DFT results

Task: estimate the DFT-LDA result for polar orthorhombic (Pca21) ZrO2 with V on 6.25% of the cation sites and N on 3.12% of the anion sites (stress-free, one quasi-random Zr30V2O62N2 cell).
Answer: mean static permittivity (at fixed strain) 27.5, static permittivity along the long axis a (at fixed strain) 23.0, static permittivity along b (at fixed strain) 29.0 and static permittivity along the polar axis c (at fixed strain) 30.5

Q: What does DFT-LDA give for a (100) superlattice of rutile TiO2 and HfO2 (7 and 1 cation planes in turn, stress-free, space group P2/m, the ideal rutile cell's axes, single domain at 0 K and fixed strain) (remark: the same calculation in r2SCAN+rVV10 missed its lab check; the rutile cell can't hold a distortion that may lower it; functionals disagree on whether it's polar; undoped rutile TiO2 comes out much too soft)?
A: The mean static permittivity is 405, the static permittivity normal to the layers is 124, the static permittivity along a is 124, the static permittivity along b is 163 and the static permittivity along c is 930.

Task: estimate the GGA-PBEsol result for anatase TiO2 with 1 In for Ti and 1 interstitial H in 16 formula units (lowest arrangement found, stress-free, space group Pm, the ideal anatase cell's axes a ≤ b, single domain at 0 K and fixed strain) (remark: the same calculation in r2SCAN+rVV10 missed its lab check; the cell is polar, so this may be a frozen ferroelectric's response).
Answer: mean static permittivity 60.9, static permittivity along a 88.1, static permittivity along b 66.2 and static permittivity along c 28.3

Q: What does HSE give for HfO2 in the polar orthorhombic Pca2_1 structure with Se substituted on 3.12% of the anion sites (Hf32O62Se2 cell at its equilibrium lattice parameters)?
A: The mean static permittivity (at fixed strain) is 22.9, the static permittivity along the long axis a (at fixed strain) is 20.1, the static permittivity along b (at fixed strain) is 23.6 and the static permittivity along the polar axis c (at fixed strain) is 25.1.

Task: estimate the GGA-PBEsol result for Nd-doped monoclinic HfO2 (P21/c) with Nd on 6.25% of cation sites and charge-compensating vacancies on 1.56% of O sites (Hf30Nd2O63 SQS supercell, one configuration, matched to the polar phase's (001) plane at 0% biaxial strain, own lowest-energy orientation) (remark: not checked against measurements).
Answer: mean static permittivity (at fixed strain) 18.6, static permittivity normal to the film (at fixed strain, with its long axis along the film's normal and its twofold axis in the film's plane) 15.7, mean optical permittivity 4.95, lowest principal static permittivity (at fixed strain) 15.4, middle principal static permittivity (at fixed strain) 19.8 and highest principal static permittivity (at fixed strain) 20.5

Task: estimate the GGA-PBEsol result for P42/nmc Hf0.5Zr0.5O2 containing 6.25 cation% Gd, 3.12 cation% Ge and compensating vacancies on 1.56% of O sites (relaxed lattice parameters and positions (zero stress), one Zr15Hf14Gd2GeO63 SQS, no configurational averaging) (remark: the same calculation in r2SCAN+rVV10 missed its lab check).
Answer: mean static permittivity (at fixed strain) 37.6, lowest principal static permittivity (at fixed strain) 22.4, middle principal static permittivity (at fixed strain) 42.6 and highest principal static permittivity (at fixed strain) 47.9

Task: estimate the GGA-PBEsol result for Ruddlesden-Popper Sr5Ti4O13 with 1 Pb for Sr in 2 formula units (stress-free, space group P1, the ideal Ruddlesden-Popper cell's axes a ≤ b, single domain at 0 K and fixed strain) (remark: the same calculation in r2SCAN+rVV10 missed its lab check; a very soft mode makes the permittivity uncertain along one axis; functionals disagree over twofold along one direction; the cell is polar, so this may be a frozen ferroelectric's response).
Answer: mean static permittivity 447, static permittivity along a 980, static permittivity along b 280 and static permittivity along c 77.5

Task: estimate the r2SCAN+rVV10 with PBEsol's Born charges and ε∞ result for perovskite-phase SrZrO3 with 2 yttrium substituted for strontium and 1 strontium vacancy for every 8 formula units (lowest-energy configuration found, zero stress, space group Pm, pseudocubic axes a ≤ b ≤ c, single-domain response at 0 K and constant strain) (remark: this method missed its lab check).
Answer: mean static permittivity 28.6, static permittivity along a 31.7, static permittivity along b 27.9 and static permittivity along c 26.3

Task: estimate the GGA-PBEsol result for perovskite-phase SrTiO3 with Nd occupying 2 of the Sr sites and Al occupying 2 of the Ti sites in 8 formula units (one SQS cell, no residual stress, Cm, pseudocubic axes a ≤ b ≤ c, single domain, 0 K, strain held fixed) (remark: the same calculation in r2SCAN+rVV10 missed its lab check; functionals disagree on whether it's polar; the cell is polar, so this may be a frozen ferroelectric's response; omits the quantum motion that keeps real SrTiO3 non-polar).
Answer: mean static permittivity 144, static permittivity along a 145, static permittivity along b 144 and static permittivity along c 144

Q: What does GGA-PBEsol give for tetragonal P42/nmc Hf0.5Zr0.5O2 co-doped with Sc on 6.25% of cation sites and H on 3.12% of anion sites (relaxed lattice parameters and positions (zero stress), one Hf15Zr15Sc2O62H2 SQS, no configurational averaging) (remark: the same calculation in r2SCAN+rVV10 missed its lab check)?
A: The mean static permittivity (at fixed strain) is 57.7, the lowest principal static permittivity (at fixed strain) is 19.5, the middle principal static permittivity (at fixed strain) is 75.9 and the highest principal static permittivity (at fixed strain) is 77.8.

Q: What does r²SCAN give for polar o-ZrO2 co-doped on the cation sublattice with Ba (3.12%) and Mo (3.12%) (relaxed lattice parameters and positions (zero stress), one Zr30BaMoO64 SQS, no configurational averaging)?
A: The mean static permittivity (at fixed strain) is 30.4, the static permittivity along the long axis a (at fixed strain) is 23.3, the static permittivity along b (at fixed strain) is 34.2 and the static permittivity along the polar axis c (at fixed strain) is 33.7.

Task: estimate the DFT-LDA result for a (111)-stacked superlattice of perovskite-structured CaTiO3 and CaHfO3 (3/1 cation-layer stacking, stress-free P21/c structure, a_pc ≤ b_pc ≤ c_pc, monodomain, fixed strain, T = 0 K) (remark: the same calculation in r2SCAN+rVV10 missed its lab check; r2SCAN+rVV10 overestimates undoped CaTiO3's permittivity).
Answer: mean static permittivity 86.1, static permittivity normal to the layers 76.9, static permittivity along a 84.2, static permittivity along b 87.0 and static permittivity along c 87.0

Task: estimate the GGA-PBEsol result for polar orthorhombic (Pca21) ZrO2 with Nd on 6.25% of the cation sites and compensating vacancies on 1.56% of the O sites ((111) film at +2% biaxial strain, one quasi-random Zr30Nd2O63 cell) (remark: not checked against measurements).
Answer: mean static permittivity (at fixed strain) 31.6, static permittivity normal to the film (at fixed strain) 30.5, mean optical permittivity 5.44, static permittivity along the long axis a (at fixed strain) 24.4, static permittivity along b (at fixed strain) 32.9 and static permittivity along the polar axis c (at fixed strain) 37.5

Q: What does DFT-LDA give for perovskite-phase CaTiO3 with Nd occupying 6 of the Ca sites and Al occupying 6 of the Ti sites in 8 formula units (one quasi-random supercell, σ = 0, SG Pm, pseudocubic setting a ≤ b ≤ c, one domain, 0 K, clamped (constant strain)) (remark: the same calculation in r2SCAN+rVV10 missed its lab check; r2SCAN+rVV10 overestimates undoped CaTiO3's permittivity)?
A: The mean static permittivity is 26.2, the static permittivity along a is 29.4, the static permittivity along b is 24.8 and the static permittivity along c is 24.2.

Task: estimate the r2SCAN+rVV10 result for polar orthorhombic (Pca21) HfO2 with Se on 1.56% of the anion sites (stress-free, Hf32O63Se cell).
Answer: mean static permittivity (at fixed strain) 21.7, static permittivity along the long axis a (at fixed strain) 19.5, static permittivity along b (at fixed strain) 23.5 and static permittivity along the polar axis c (at fixed strain) 22.2

Q: What does DFT-LDA give for polar Pca2₁ Hf0.5Zr0.5O2 with cation-site La and anion-site Cl fractions of 6.25% and 3.12% respectively (relaxed lattice parameters and positions (zero stress), one Hf15Zr15La2O62Cl2 SQS, no configurational averaging)?
A: The mean static permittivity (at fixed strain) is 23.4, the static permittivity along the long axis a (at fixed strain) is 21.2, the static permittivity along b (at fixed strain) is 24.8 and the static permittivity along the polar axis c (at fixed strain) is 24.3.